Computed values

Task: estimate the r2SCAN result for Hf6Co2N (P21/c).
Answer: electrons per atom (filled shells, Hf 5d) 2.9, band centre from the Fermi level (filled shells, Hf 5d) -2.10 eV, electrons per atom (filled shells, Co 3d) 7.9, band centre from the Fermi level (filled shells, Co 3d) -2.07 eV, electrons per atom (filled shells, N 2p) 4.1 and band centre from the Fermi level (filled shells, N 2p) -5.13 eV

Task: estimate the r2SCAN result for HfNiZn5 (P4/mmm).
Answer: electrons per atom (filled shells, Hf 5d) 4.1, band centre from the Fermi level (filled shells, Hf 5d) -2.03 eV, electrons per atom (filled shells, Ni 3d) 9.1, band centre from the Fermi level (filled shells, Ni 3d) -1.83 eV, electrons per atom (filled shells, Zn 3d) 10 and band centre from the Fermi level (filled shells, Zn 3d) -7.21 eV

Task: estimate the r2SCAN result for AlCu3 (No. 123).
Answer: electrons per atom (filled shells, Cu 3d) 9.7, band centre from the Fermi level (filled shells, Cu 3d) -3.53 eV, electrons per atom (filled shells, Al 3p) 2.7 and band centre from the Fermi level (filled shells, Al 3p) -4.12 eV

Q: What does r2SCAN give for Pd3AgBi (P21/m)?
A: The electrons per atom (filled shells, Pd 4d) is 9.4, the band centre from the Fermi level (filled shells, Pd 4d) is -2.50 eV, the electrons per atom (filled shells, Ag 4d) is 9.8, the band centre from the Fermi level (filled shells, Ag 4d) is -4.66 eV, the electrons per atom (filled shells, Bi 6s) is 1.8 and the band centre from the Fermi level (filled shells, Bi 6s) is -11.19 eV.

Q: What does r2SCAN give for RhCdF6 (No. 148)?
A: The electrons per atom (filled shells, Cd 4d) is 9.9, the band centre from the valence band top (filled shells, Cd 4d) is -6.31 eV, the electrons per atom (filled shells, Rh 4d) is 6.6, the band centre from the valence band top (filled shells, Rh 4d) is -3.26 eV, the electrons per atom (filled shells, F 2p) is 5.6 and the band centre from the valence band top (filled shells, F 2p) is -3.74 eV.

Q: What does r2SCAN give for PuCdPN (R-3m)?
A: The electrons per atom (filled shells, P 3p) is 4.3, the band centre from the Fermi level (filled shells, P 3p) is -2.81 eV, the electrons per atom (filled shells, N 2p) is 3.8 and the band centre from the Fermi level (filled shells, N 2p) is -2.75 eV.

Q: What does r2SCAN give for HfZrTiNi2Pd2As4 (Pm)?
A: The electrons per atom (filled shells, Hf 5d) is 3.1, the band centre from the Fermi level (filled shells, Hf 5d) is -3.40 eV, the electrons per atom (filled shells, Zr 4d) is 3.1, the band centre from the Fermi level (filled shells, Zr 4d) is -3.03 eV, the electrons per atom (filled shells, Ti 3d) is 2.9 and the band centre from the Fermi level (filled shells, Ti 3d) is -2.33 eV.

Task: estimate the r2SCAN result for NiCo5Mg2B2 (No. 127).
Answer: electrons per atom (filled shells, Co 3d) 7.9, band centre from the Fermi level (filled shells, Co 3d) -2.07 eV, electrons per atom (filled shells, Ni 3d) 8.8, band centre from the Fermi level (filled shells, Ni 3d) -2.27 eV, electrons per atom (filled shells, B 2p) 2.9 and band centre from the Fermi level (filled shells, B 2p) -4.28 eV

Task: estimate the r2SCAN+rVV10 result for Au2GaBr6 (C2/c).
Answer: electrons per atom (filled shells, Au 5d) 9.6, band centre from the Fermi level (filled shells, Au 5d) -3.39 eV, electrons per atom (filled shells, Ga 4s) 1.0, band centre from the Fermi level (filled shells, Ga 4s) -8.80 eV, electrons per atom (filled shells, Ga 4p) 1.6 and electrons per atom (filled shells, Br 4p) 5.3

Q: What does r2SCAN give for AmRa2K3O6 (No. 12)?
A: The electrons per atom (filled shells, K 3p) is 5.9, the band centre from the valence band top (filled shells, K 3p) is -13.51 eV, the electrons per atom (filled shells, Am 6d) is 1.6, the band centre from the valence band top (filled shells, Am 6d) is -2.70 eV, the electrons per atom (filled shells, Am 5f) is 5.8 and the band centre from the valence band top (filled shells, Am 5f) is -1.21 eV.

Q: What does r2SCAN+U+rVV10 give for MnBiTlBr6 (No. 163)?
A: The electrons per atom (filled shells, Tl 6s) is 2.0, the band centre from the valence band top (filled shells, Tl 6s) is -3.41 eV, the electrons per atom (filled shells, Tl 6p) is 0.8, the electrons per atom (filled shells, Bi 6s) is 2.0, the band centre from the valence band top (filled shells, Bi 6s) is -9.68 eV and the electrons per atom (filled shells, Bi 6p) is 2.0.

Task: estimate the r2SCAN result for ZrCo2SiC (Cmcm).
Answer: electrons per atom (filled shells, C 2p) 3.3 and band centre from the Fermi level (filled shells, C 2p) -4.59 eV

Q: What does r2SCAN+U+rVV10 give for MnK2Br4Cl2 (No. 139)?
A: The electrons per atom (filled shells, K 3p) is 6.0, the band centre from the valence band top (filled shells, K 3p) is -12.32 eV, the electrons per atom (filled shells, Mn 3d) is 5.1, the band centre from the valence band top (filled shells, Mn 3d) is -4.23 eV, the electrons per atom (filled shells, Br 4p) is 5.4 and the band centre from the valence band top (filled shells, Br 4p) is -1.76 eV.

Q: What does r2SCAN give for K2GeCl4F2 (C2/m)?
A: The electrons per atom (filled shells, K 3p) is 6.0, the band centre from the valence band top (filled shells, K 3p) is -11.37 eV, the electrons per atom (filled shells, Ge 4s) is 0.9, the band centre from the valence band top (filled shells, Ge 4s) is -8.45 eV, the electrons per atom (filled shells, Ge 4p) is 1.0 and the band centre from the valence band top (filled shells, Ge 4p) is -4.14 eV.

Q: What does r2SCAN give for AuPt4Fe5 (No. 123)?
A: The electrons per atom (filled shells, Fe 3d) is 6.5, the band centre from the Fermi level (filled shells, Fe 3d) is -3.24 eV, the electrons per atom (filled shells, Pt 5d) is 9.0, the band centre from the Fermi level (filled shells, Pt 5d) is -3.82 eV, the electrons per atom (filled shells, Au 5d) is 9.7 and the band centre from the Fermi level (filled shells, Au 5d) is -5.24 eV.

Task: estimate the r2SCAN result for Co2VMg (No. 123).
Answer: electrons per atom (filled shells, V 3d) 4.0, band centre from the Fermi level (filled shells, V 3d) -2.52 eV, electrons per atom (filled shells, Co 3d) 7.9 and band centre from the Fermi level (filled shells, Co 3d) -2.25 eV